Simulation summary

DFT-PBEsol run on monoclinic Lu2BiSbO8 (space group C2, monoclinic) (remark: doubtful) finished: static εr = 18.7
HLE17 run on orthorhombic GeSi3C3Sn (space group Pmm2, orthorhombic) finished: density of states N(E) averaged over approximately EF ± 0.2 eV = 0.179 states/eV per atom